Simulation summary

DFT (r2SCAN) predicts that Rh4Ga3Si (R3) has a computed band gap of 0.00 eV.
DFT (r2SCAN) gives a neutral Al monovacancy in CeRhAl (Pnma) a change of the net moment by a vacancy of 0.56 μB.
derived from r2SCAN, and from the RPA on the lowest face (on RPBE's orbitals, with r2SCAN's relaxation) predicts that YAu2 (I4/mmm) has a ratio of shear modulus times atomic spacing to surface energy by the RPA of 8.6.
DFT (r2SCAN) gives Hf4ZrN5 (R-3m) a formation energy of -1.90 eV/atom.
DFT (r2SCAN) gives LaCuGa3 (P4/nmm) a bulk modulus of 83 GPa.
DFT (r2SCAN) predicts that the (10-11) surface of MnCu4In (P63mc) has a surface energy of 1.53 J/m2.
DFT (r2SCAN) gives Co23Rh24IrAs24 (Pm) a largest atomic moment of 1.20 μB, a magnetisation of 0.25 T, a size of the spin polarisation at Fermi level of 47 % and a lead of parallel spins over the best other order of 5 meV per magnetic atom.
DFT (r2SCAN) gives the Ar interstitial in Sr2Pt7Ga12 (P-6) (remark: with the framework broken) a binding energy of one added Ar atom of -3.55 eV.
DFT (r2SCAN) gives Ca3Y4S8 (C2/m) an elongation of the equilibrium shape of 1.05, a flatness of the equilibrium shape of 1.01, a mean surface energy of the equilibrium shape of 0.589 J/m², a formation energy of a 5 nm particle of -2.261 eV per atom and a sphericity of the equilibrium shape of 0.81.
Slack's formula on r2SCAN's elastic constants gives Cs12Pb11ZnBr24Cl12 (P1) a lattice thermal conductivity at 300 K by Slack's formula of 0.1 W/(m K).
RPBE predicts that the (100) facet of MnCo5Al6 (Cmmm) has an adsorption energy of N by RPBE of -0.41 eV.
DFT (r2SCAN) gives Sc17HfB36 (R-3m) a magnetic moment of 0.00 μB/atom.
rev-vdW-DF2 gives PbSi15F64 (P-43m) a volume of 16.2 Å³/atom.
G0W0 with spin-orbit coupling predicts that Bi7ScSb8O32 (C2) has a computed band gap of 4.53 eV.
DFT (r2SCAN) predicts that InIrO4 (P21/c) has a volume of 11.8 Å³/atom.
DFT-LDA gives TiPtZn2 (Fm-3m) a shear modulus of 52 GPa and a Young's modulus of 143 GPa.